DFT results

Crystal  Symmetry  System  Theory  Remark  Result
CsLiHgS2  Cmme  N on S's site  HSE06  -  double donor level (2+/+) above E$_{v}$ 0.25 eV; double donor level (2+/+) below E$_{c}$ 3.24 eV; donor level (+/0) above E$_{v}$ 1.88 eV; donor level (+/0) below E$_{c}$ 1.61 eV; acceptor level (0/-) above E$_{v}$ 2.14 eV; acceptor level (0/-) below E$_{c}$ 1.36 eV
Ba2RuIrSi2  P-4m2  -  r2SCAN+rVV10  -  E$_{f}$ -0.73 eV atom⁻¹
Rb$_{4}$Zr$_{6}$CCl$_{18}$  C2/m  (0 0 1) slab, top layer Rb$_{2}$Cl$_{6}$, then 3 Zr  r2SCAN+rVV10  -  isotropic part of the surface stress tensor (positive for tension) 0.1 N/m
Sr4Zr3TiO12  P-1  Al on Zr's site, site 1b at 0 0 0.5  r2SCAN with HSE06 band edges  further charges may be stable  acceptor level (0/-) above E$_{v}$ 1.00 eV; acceptor level (0/-) below E$_{c}$ 3.24 eV
Ag$_{2}$Ga$_{2}$SeS$_{3}$  C2  fluorine on the sulfur site, 4c (0.25, 0.23, 0.29)  r2SCAN with HSE06 band edges  -  transition level (+/-) above E$_{v}$ 1.56 eV; transition level (+/-) below E$_{c}$ 0.47 eV
PbSn3Te4  Cmmm  (201) surface, ending in PbSn3Te4 over PbSn3Te4, from the bulk band edges  r2SCAN+rVV10  -  E$_{vac}$ − E$_{VBM}$ 3.87 eV
YBO2Se  Cmc21  Be on B's site, in the growth that favours it most  r2SCAN with HSE06 band edges  -  formation energy at the VBM for charge state +1 2.88 eV; formation energy at the VBM for charge state 0 2.38 eV; formation energy at the VBM for charge state -1 2.50 eV
NdBi$_{2}$O$_{4}$I  P4/mmm  hydrogen in an interstitial position, growth conditions giving the lowest defect formation energy  r2SCAN with HSE06 band edges  -  formation energy ΔE$_{f}$ with the Fermi level at the center of the bandgap 0.26 eV
GdNi$_{3}$  R$\bar{3}$m  (10$\bar{1}$1) slab, top layer half a layer of Gd, then Ni  r2SCAN  -  change in distance of the outermost Gd atoms from the slab midplane on relaxation -0.34 Å
CsOH·3H2O  P21/c  -  r2SCAN+rVV10 with HSE06 band edges  only lower bounds  n-type doping limit below the CBM 2.25 eV
Cu3Au-type ScPt$_{3}$  -  neutral platinum vacancy defect, Pt-rich limit  r2SCAN  -  energy of formation with atoms fixed at their unrelaxed positions 2.27 eV; total magnetic moment change ΔM 0.0 μ_B
Fe3Co  Immm  (011) surface, ending in half a plane of Fe over Fe and Co  r2SCAN  -  change in distance of the outermost Fe atoms from the slab midplane on relaxation -0.12 Å